Calculated properties

ClGaMnSe₂ [P2/m]; GGA-PBEsol (remark: not the ground state); avg. NN distance at the Cl site (4 neighbors): 2.646 Å